First-principles data

With CCSD(T)//ωB97X-D3(BJ), we obtain for the gas-phase electron-impact dissociative ionization e + FeOF → FeO⁺ + F + 2e (remark: not checked against measurements; some of this molecule's thresholds have a large triples correction; a ground state's spin is unsure) a thermochemical threshold energy at 0 K of 13.72 eV.
Calculations on the reactant complex of the gas-phase reaction Hf(CH3O)3Cp + cyclo[OSiH2OSiH2] → Hf(OSiH2OSiH2OCH3)(CH3O)2Cp (singlet; second reactant: a molecular model of a siloxane ring of two Si; surface modeled: silica) with r2SCAN-D4//ωB97X-D3(BJ) (remark: not checked against measurements) yield an enthalpy at 298 K relative to the separated reactants of -57.0 kJ/mol.
Calculations on the tetragonal polymorph of Hf0.5Zr0.5O2 (P42/nmc) with germanium replacing 6.25% of the host cations (epitaxially strained to the (001) plane of the polar phase at +2% biaxial strain, in its own lowest-energy orientation, single Hf15Zr15Ge2O64 SQS) with HSE06 on r2SCAN+rVV10 geometries (remark: not checked against measurements; the tetragonal cell is distorted, and is tetragonal only on average) yield a calculated band gap (counting any defect levels) of 5.8 eV.
With ωB97M-V/SMD//B3LYP-D4, we obtain for H3PO4-assisted hydrolysis of the Si–N bond in the silicon nitride cluster model Si(NH2)3-NHSiH3 in aqueous solution (plus 3 explicit H2O, etchant conc. 1 M, proceeding associatively on a path other than the lowest found) (remark: this method missed its lab check; ωB97M-V's Si-N barriers are far below those from measured etch rates) a Gibbs energy barrier at 25 °C (largest rise from the reactants or any minimum reached first) of 82.5 kJ/mol.
With transition-state theory on rev-vdW-DF2//r2SCAN+rVV10, we obtain for the reaction O-H* + MoCl5 → O-MoCl4* + HCl at a full inhibitor layer of butanoic acid (bound by nPrCOOH + OH* → C4H7O2* + H2O; 4.5 per nm²) on a-Al2O3 with a surface OH coverage of 7.2 per nm² (cell footprint 1.11 nm², gas pressure set to 10 Pa) (remark: not checked against measurements; from a constrained structure, not a true saddle; one patch of a glass that a learned potential made; the final products' energy is unknown; the slab has a lower form; with estimated vibrations) a log10 of the net rate per site in s⁻¹, ignoring competing reactions (250 °C) of -36.5, a log10 of the net rate per site in s⁻¹, ignoring competing reactions (400 °C) of -28.9 and a log10 of the net rate per site in s⁻¹, ignoring competing reactions (550 °C) of -24.1.
With r2SCAN+rVV10, we obtain for the reaction Hf-O + NH3 → Hf-NH2 + H-O of one molecule with one Hf-O bond in HfSiO4 in non-crystalline form (attack at the Hf of one HfO6 unit, on a typical 2.11 Å bond whose leaving O is linked to 1 Si and 2 Hf at 92° and 135° to it) (remark: a learned potential made the glass) a calculated gap of the cell at Γ (before the molecule comes) of 4.64 eV and a calculated gap of the cell at Γ (with the molecule beside it, before it reacts) of 4.65 eV.
Calculations on an isolated pair of neutral Ca and I atoms (lowest electronic state found, head-on collision, by centre-of-mass energy) with scalar-relativistic MP2 (remark: not checked against measurements) yield a distance of closest approach (at 1000 eV) of 0.609 Å and a distance of closest approach (at 3000 eV) of 0.4171 Å.
With optB88-vdW//rev-vdW-DF2, we obtain for the reaction SiCl2F* → SiClF* + Cl* on Ni/Si-terminated NiSi(010) (axes b < a < c) (remark: not checked against measurements) a reaction energy (each species adsorbed separately) of -0.59 eV.
With r2SCAN+rVV10, we obtain for a zb-Al0.67Sc0.33N supercell whose cation sublattice is 2.08% titanium and whose anion sublattice is 2.08% carbon (fully relaxed, single Al31Sc16TiCN47 SQS) an effective coordination number of N of 3.8, a mean bond length of N of 1.952 Å, an effective coordination number of C of 4.0 and a mean bond length of C of 1.987 Å.
Calculations on an Ir-on-Al substitution in AlN (aluminum nitride) (minimum-energy configuration at every charge state) with r2SCAN meta-GGA (remark: not checked against measurements) yield a lowest principal value of the elastic dipole (positive if it expands the crystal) (charge +1, Fermi level at the valence band top) of 2.6 eV, a middle principal value of the elastic dipole (positive if it expands the crystal) (charge +1, Fermi level at the valence band top) of 6.5 eV and a highest principal value of the elastic dipole (positive if it expands the crystal) (charge +1, Fermi level at the valence band top) of 9.1 eV.
Calculations on HF + Zn(OH)(OZn(OH)(H2O)2)(H2O)2 → ZnF(OH)(H2O)2 + Zn(OH)2(H2O)2 in aqueous solution (non-ionized species at 1 mol·L⁻¹ in pure water, solvent not modeled explicitly) with ωB97M-V/C-PCM//B3LYP-D4 (remark: checked against only a few measurements) yield a Gibbs energy of reaction at 25 °C of 21.1 kJ/mol.
Calculations on the etch step (*NH)(*O)2SiF + HF(g) + H2O(g) → (*O)2SiF2···*NH2 + H2O(g) (HF adding across the Si-N back bond, with H2O as the proton's relay; NH in place of one of the site's O neighbours) on α-cristobalite SiO2(101) with 4.9 single Si-OH groups per nm² (in-plane supercell area: 1.63 nm2) with transition-state theory on ωB97M-V//r2SCAN+rVV10 with a CCSD(T) cluster correction (remark: r2SCAN+rVV10 missed its lab check on barriers) yield a log10 of the rate constant of crossing the barrier in s⁻¹ (from the adsorbed state, 25 °C) of -5.8, a log10 of the rate constant of crossing the barrier in s⁻¹ (from the adsorbed state, 250 °C) of 1.6 and a log10 of the rate constant of crossing the barrier in s⁻¹ (from the adsorbed state, 600 °C) of 5.5.
With BEEF-vdW on rescaled rev-vdW-DF2 geometries, we obtain for Si-terminated C49-TiSi2(021) with one Ti atom 4.2 Å below the surface replaced by P (axes a < c < b, P relaxes off the site) (remark: the same calculation in rev-vdW-DF2 missed its lab check on pure metals; the real surface would probably be partly covered by its own adatoms; reference state: metastable, as a structure with a displaced host atom lies over 1 eV lower) a segregation energy (from the like site 4.5 Å deep, negative if this site is favored) of -0.37 eV.
Calculations on the reaction Ti(N(CH3)2)3(Cp)* → Ti(cyclo[CCHCHCHCH])(N(CH3)2)3* + H* on Al-terminated γ-TiAl(110) with RPBE//rev-vdW-DF2 (remark: may include the slab's own magnetism; the reactant is unbound in this method, so this means little) yield an activation barrier from the adsorbed reactant of 1.71 eV.
With RPBE//rev-vdW-DF2, we obtain for *HCOOH → *CHOH + *O over Ru(10-15) an activation barrier from the adsorbed reactant of 0.87 eV and an energy of the transition state relative to the gas-phase reactant of 0.35 eV.
With r2SCAN+rVV10//rev-vdW-DF2, we obtain for H2 on C6H6-precovered Mo(110) (1.1 C6H6/nm²) (periodic surface cell of 1.75 square nanometres) (remark: the same calculation in rev-vdW-DF2 missed its lab check on clean surfaces) an adsorption energy (negative if bound) of -0.48 eV.